DFT results

| formula | space group | system | theory | remark | mean nearest-neighbour (NN) spacing [Å] | vertical distance between the film's topmost and bottommost nuclei [Å] | minimum distance between any two atoms [Å] |
|---|---|---|---|---|---|---|---|
| NaKCl2 (11-20) surface | #166 | 4.3 Å thin film | PBE | - | 2.747 | 2.260 | 2.656 |
| BaZn2As2 (010) surface | #62 | 6.3 Å thin film | LDA | - | 2.571 | 4.498 | 2.389 |
| LiF (110) surface | #225 | 4.3 Å thin film | PBEsol | - | 1.945 | 2.759 | 1.913 |
| CsCl-type RuSi (110) surface | - | 8.2 Å thin film | PBEsol | - | 2.471 | 6.212 | 2.424 |
| rutile-type WO2 (001) surface | - | 6.8 Å thin film | PBE | - | 1.942 | 5.232 | 1.911 |
| WGeSi (100) surface | #65 | 9.2 Å thin film | PBEsol | - | 2.546 | 7.352 | 2.484 |
| MgSiO3 ilmenite (11-20) surface | - | 7.2 Å thin film | PBE | - | 1.777 | 6.767 | 1.622 |
| InGa2Al2Sb5 (11-20) surface | #160 | 6.6 Å thin film | PBEsol | - | 2.674 | 5.224 | 2.634 |
| ferroelectric LiNbO3 (11-20) surface | #161 | 7.8 Å thin film | PBE | - | 1.879 | 8.164 | 1.770 |
| TiMoCo (010) surface | #46 | 5.8 Å thin film | PBEsol | - | 2.400 | 4.451 | 2.315 |
| W2Mo (10-10) surface | #164 | 7.7 Å thin film | LDA | - | 2.564 | 6.047 | 2.532 |
| VGe2 | P6222 | (0001) surface, 10.9 Å film | PBEsol | - | 2.532 | 9.015 | 2.477 |
| W2MoSi4Ge2 | C2 | (001) surface, 20.1 Å film | PBE | - | 2.541 | 18.35 | 2.425 |
| rock-salt InP | Fm-3m | (001) surface, 5.5 Å film | PBE | - | 2.685 | 3.051 | 2.685 |
| Hg5SSe2Te2 (11-20) surface | #160 | 9.0 Å thin film | PBE | - | 2.639 | 7.752 | 2.495 |
| InGaPAs (11-20) surface | #156 | 8.3 Å thin film | PBE | - | 2.437 | 6.692 | 2.325 |
| PbSnTe2 | R-3m | (11-20) surface, 9.0 Å film | PBEsol | - | 2.983 | 6.953 | 2.957 |
| AgCuAs2S2 (100) surface | #31 | 3.9 Å thin film | PBE | - | 2.270 | 2.469 | 2.205 |
| wurtzite AlN (10-10) surface | #186 | 21.4 Å thin film | LDA | - | 1.855 | 19.55 | 1.760 |
| alpha-Zr (10-11) surface | #194 | 12.1 Å thin film | PBEsol | - | 3.056 | 9.868 | 3.025 |
| BaFe2S3 (110) surface | #63 | 20.3 Å thin film | PBE | doubtful | 2.330 | 18.98 | 2.142 |
| TaNbO5 (010) surface | #11 | 7.7 Å thin film | PBEsol | - | 1.868 | 6.277 | 1.830 |
| hexagonal Lu2O3 (0001) surface | - | 5.8 Å thin film | PBE | - | 2.229 | 4.188 | 2.157 |
| In2GaSbAs2 | P3m1 | (11-20) surface, 8.6 Å film | PBEsol | - | 2.580 | 7.643 | 2.463 |